| Compound | Space group | Case | Method | Remark | Result |
|---|---|---|---|---|---|
| CdCl6Na2Sn | No. 146 | neutral tin antisite on the sodium site (Sn_Na) (site 2 of 2), periodic cell with 30 atoms | r2SCAN+D3(BJ) | doubtful: the cell isn't fully relaxed | theoretical largest spacing between adjacent energy levels near the Fermi level 2.521 eV; theoretical ε(lowest unoccupied) − ε(highest occupied) 0.228 eV |
| Bi3La | No. 139 | - | PBEsol | - | mean atomic volume 30 Å³/atom |
| AuC2Cr4Ga | No. 187 | (11-20) surface plane, thickness t = 4.3 Å | PBEsol+DMFT | - | max. long-lived d moment (PM state) 1.356 μ_B; largest instantaneous d-shell magnetic moment 2.368 μ_B; ratio of the quasiparticle effective mass to the band mass 2.089 |
| Bi3S4Sb3Te5 | No. 1 | ultrathin sheet, thickness of 2 layers | HSE06+D3 | doubtful | ionization potential (IP) 4.9 eV |
| NZnZr2 | No. 166 | (11-20) surface plane, thickness t = 8.1 Å | HISS+SOC | - | D(E) averaged from about 0.2 eV below to about 0.2 eV above EF 0.396 states/eV per atom |
| MoPtTi3 | No. 63 | (001) surface plane, thickness t = 8.8 Å | r²SCAN | - | vacuum work function 4.4 eV |
| GeSb2Te4 | R-3m | - | PBEsol | - | mean atomic volume 29 Å³/atom |
| MgLa2SiO6 | I4/m | (100) surface, 5.4 Å film | optPBE-vdW | - | electron affinity 2.4 eV |
| AlB3Ga2N6 | No. 157 | - | PBEsol | - | Vickers hardness (empirical model) 21.28 GPa; longitudinal sound speed in the polycrystalline material 9.688 km/s; transverse wave speed cT in a polycrystalline solid 5.508 km/s; θD from elastic constants 895.8 K |
| Al4Mo9Nb3 | No. 115 | neutral molybdenum antisite on the aluminum site (Mo_Al) (next to 10 Mo and 2 Nb), supercell size: 32 atoms, reference: pure elements | PET-MAD-S 1.6 (machine-learned potential) | - | E_f 1.5 eV |
| FHHgO | No. 19 | mercury-site zinc (Zn_Hg), site fraction 1/8 | SCAN+rVV10 | doubtful: it includes the strain energy of another functional's geometry | ΔE_sub -2.7 eV |
| Ca2HfIr3 | No. 194 | (10-10) surface plane, thickness t = 4.9 Å | HSE06 | doubtful: it includes the strain energy of another functional's geometry | surface energy σ 1.4 J/m^2 |
| Ga4Al2As5P | C222 | - | r²SCAN | - | maximum phonon frequency at Γ (simulation cell) 388.7 cm^-1; Ga2AlP3–Ga2AlAs3 mixing energy (I-4m2 endmembers as reference) 6.324 meV per atom |
| AlGa3InP5 | No. 44 | (100) surface plane, thickness t = 5.9 Å | PBEsol | - | ⟨dNN⟩ 2.369 Å; slab thickness between the outermost nuclei 4.501 Å; minimum distance between any two atoms 2.331 Å |
| Mo4Ta5 | No. 139 | (100) surface plane, thickness t = 19.3 Å | MS0 | doubtful: it includes the strain energy of another functional's geometry | surface energy σ 3.6 J/m^2 |
| Pb6Se5Te | No. 47 | - | HSE06 | - | theoretical largest spacing between adjacent energy levels near the Fermi level 0.630 eV; theoretical ε(lowest unoccupied) − ε(highest occupied) 0.630 eV |
| IrRh | No. 166 | iridium-site copper (Cu_Ir), site fraction 1/16 | r²SCAN | doubtful | ΔE_sub 0.2 eV |
| LaO6PtSb | No. 149 | neutral antimony-site vacancy (V_Sb), periodic cell with 54 atoms | PBE0 | - | theoretical largest spacing between adjacent energy levels near the Fermi level 2.301 eV; theoretical ε(lowest unoccupied) − ε(highest occupied) 1.019 eV; total magnetic moment per cell 1 μ_B; maximum spin magnetic moment on a single atom 0.157 μ_B |
| Au2LaPt2 | No. 71 | - | HSE06 | - | D(E) averaged from about 0.4 eV below to about 0.4 eV above EF 0.255 states/eV per atom; polycrystalline shear modulus in the Voigt-Reuss-Hill approximation 21.56 GPa; Hill Young's modulus EH 61.17 GPa; maximum phonon frequency at Γ (simulation cell) 185.8 cm^-1; νH 0.419; longitudinal sound speed in the polycrystalline material 3.212 km/s |
| ScZn3Zr2 | No. 123 | neutral zinc-site vacancy (V_Zn) (next to 4 Sc and 4 Zr), periodic cell with 24 atoms | vdW-DF-cx | - | D(E) averaged from about 0.4 eV below to about 0.4 eV above EF 0.856 states/eV per atom |
| Na2HOBr | P21/m | neutral Br vacancy, 30-atom cell | PBEsol | doubtful: the moment doesn't fit the electron count, so bands are partly filled on this k-mesh | total magnetic moment per cell 0.889 μ_B; maximum spin magnetic moment on a single atom 0.014 μ_B |
| CrNbP | No. 189 | - | MACE-MPA-0 (machine-learned potential) | - | formation energy from the elements -0.8 eV/atom |
| CuF6NiSr | No. 5 | - | PBEsol+DMFT | - | max. long-lived d moment (PM state) 1.929 μ_B; largest instantaneous d-shell magnetic moment 1.947 μ_B |
| Co2NiTa | No. 166 | (0001) surface plane, thickness t = 18.5 Å | PBEsol | - | theoretical band gap Eg 0.0 eV |